Q: What does r²SCAN give for the C_In defect in ordered In0.125Al0.875N (Cm, no. 8) (an ordered alloy)?
A: The Bader charge of the C atom (defect charge +1) is 0.99 e, the Bader charge of the C atom (defect charge 0) is 0.83 e and the Bader charge of the C atom (defect charge -1) is 0.16 e.

Task: estimate the r²SCAN result for C on Al's site in GaAl7N8 (Cm) (an ordered alloy, on the 4b site with 4 N neighbours at a mean 1.89 Å).
Answer: Bader charge of the C atom (defect charge +1) 1.02 e, Bader charge of the C atom (defect charge 0) 0.86 e and Bader charge of the C atom (defect charge -1) 0.22 e

Q: What does r²SCAN give for C on F's site in α-AlF3 (R-3c)?
A: The Bader charge of the C atom (defect charge +3) is 1.34 e, the Bader charge of the C atom (defect charge +2) is 0.58 e, the Bader charge of the C atom (defect charge +1) is -0.14 e, the Bader charge of the C atom (defect charge 0) is -0.80 e, the Bader charge of the C atom (defect charge -1) is -1.51 e and the Bader charge of the C atom (defect charge -2) is -2.24 e.

Q: What does r2SCAN+rVV10 give for C on S's site in wurtzite CdS (P63mc) (remark: this charge state isn't settled)?
A: The Bader charge of the C atom (defect charge +2) is -0.61 e.

Q: What does r²SCAN give for the C_O defect in B-niobia (on the 8f site with 2 Nb neighbours at a mean 1.94 Å)?
A: The Bader charge of the C atom (defect charge +6) is 2.39 e, the Bader charge of the C atom (defect charge +1) is 0.20 e and the Bader charge of the C atom (defect charge -2) is -1.16 e.

Q: What does LAK give for C on O's site in a stack of amorphous Ta2O5 between TiN(001) electrodes with 5.2 more O per nm² (in the electrode's outer plane at interface 1, at a site bonded to 1 Ta + 1 Ti, 8.6×10¹³ per cm²) (remark: one site in one model; the defect moves or rebonds away from this site)?
A: The Bader charge of the C atom is -0.88 e.

Q: What does r2SCAN+rVV10 give for the C_i defect in hexagonal boron nitride?
A: The Bader charge of the C atom (defect charge +2) is 0.50 e, the Bader charge of the C atom (defect charge +1) is -0.06 e, the Bader charge of the C atom (defect charge -1) is -1.05 e and the Bader charge of the C atom (defect charge -2) is -1.85 e.

Q: What does r2SCAN+rVV10 give for a neutral C atom on N's site in GaN(11-20) surface without adsorbates (1.14 nm² cell)?
A: The Bader charge of the C atom (in the top atomic layer) is -1.24 e, the Bader charge of the C atom (in the second atomic layer) is -1.49 e, the Bader charge of the C atom (in the third atomic layer) is -1.50 e, the Bader charge of the C atom (in the fourth atomic layer) is -1.50 e and the Bader charge of the C atom (in the fifth atomic layer) is -1.50 e.